## diamond cubic Si, substitutional In paired with substitutional Te (In_Si–Te_Si), charge 0, spin 1/2, about C3v symmetry, nucleus: Si with 4 Si at 2.36 Å, 4.48 Å from the atom with the most spin, mean of 3 alike
HSE06 results
remark: the cell is far too small for this state; the isotropic part lacks core polarization
isotropic hyperfine interaction with the ²⁹Si nucleus: -21.7 MHz
²⁹Si dipolar hyperfine coupling T (A∥ = a_iso + 2T): 0.05 MHz

## zinc blende SiC, B substitutional on C paired with a N substitutional on C (B_C–N_C), 3C polytype, charge +1, spin 1/2, about Cs symmetry, nucleus: Si with 3 C at 1.87 to 1.90 Å and 1 B at 1.98 Å, 1.98 Å from the atom with the most spin, mean of 2 alike
r²SCAN on HSE06 geometries results
remark: the isotropic part lacks core polarization
isotropic hyperfine interaction with the ²⁹Si nucleus: -16.5 MHz
²⁹Si dipolar hyperfine coupling T (A∥ = a_iso + 2T): -14.3 MHz